DFT results

AgPdO3 (Cmmm, no. 65) by r2SCANh -> E_f -0.27 eV per atom
Li7TaO6 (P-1, no. 2) by r2SCAN+rVV10 -> ρ_calc 4.35 g/cm^3, energy relative to competing phases 12 meV/atom, cohesive energy (E_coh) 5.04 eV per atom
Ba2NdTaO6 (C2/m, no. 12) by r²SCAN -> E_f -3.37 eV per atom
CsSc2Si2Te2 (P-3m1, no. 164) by r²SCAN -> volume per atom 26.7 Å^3/atom
Pt2AuCrO6 (C2/m, no. 12) by r2SCAN+U -> volume per atom 14.7 Å^3/atom
CsSc4Ir12Zn2Sn2 (Cmmm) by r²SCAN -> E_f -0.48 eV per atom
NaSi13C12H9 (P1, no. 1) by r²SCAN -> computed direct band gap 2.86 eV
ferric vanadate-II, (001) face by r²SCAN -> γ_surf 0.67 J/m²
Ba2AlTaO6 (barium aluminum tantalate) (Fm-3m, no. 225) by r2SCAN+rVV10 -> volume per atom 12.6 Å^3/atom
Ca6Bi2S9 (C2/c, no. 15), neutral S monovacancy (V_S) by r2SCAN+rVV10 -> change in total cell magnetization due to one vacancy 0.00 Bohr magnetons
Tl3CaHgTa3O14 (R-3m) by r2SCAN+rVV10 -> shear modulus G 68 GPa, E-modulus 179 GPa
Zr7RhInSn (P4/mmm), neutral In vacancy, In-rich by GGA-PBEsol -> formation enthalpy 3.67 eV
NiHf2S4 (C2/m, no. 12) by r²SCAN -> ρ_calc 6.82 g/cm^3, energy relative to competing phases 8 meV/atom, cohesive energy (E_coh) 5.71 eV per atom
MgHf2N3 (Pnma), (203) surface by r²SCAN -> γ_surf 1.53 J/m²
KNiP3O9 (R3, no. 146) by r2SCAN+U+rVV10 -> computed VBM–CBM gap 5.11 eV
Zn3Ge5Re4O6N10 (R3m), (0001) surface by r²SCAN (remark: may be polar) -> γ_surf 1.26 J/m²